Calculated properties

## InGaZnO4 (amorphous), O atom (neighbours Ga at 1.96 Å (which has 5 O), Ga at 2.07 Å (5 O), In at 2.21 Å (5 O), In at 2.22 Å (6 O); 3.74 Å from the defect) at interstitial H (charge -1; as H on metal; nearest metals Ga at 1.7 Å, Zn at 1.8 Å, Ga at 2.9 Å, Zn at 2.9 Å and Ga at 3.2 Å)
LAK on r2SCAN geometries results
remark: such values missed their lab check; a learned potential made the glass; usually not the lowest form at this charge
¹⁷O C_Q: 1.81 MHz
quadrupole asymmetry parameter η: 0.56

## amorphous indium gallium zinc oxide with an atomic ratio of In:Ga:Zn = 2:1:1, O atom (bonded to 2 In and 2 Zn; 3.80 Å from the defect) at an O vacancy (charge 0; the missing O was bonded to 4 In; nearest metals In at 1.7 Å, In at 1.9 Å, In at 2.4 Å, In at 2.7 Å and In at 3.6 Å)
r²SCAN results
remark: such values missed their lab check; a learned potential made the glass
¹⁷O C_Q: -2.78 MHz
quadrupole asymmetry parameter η: 0.37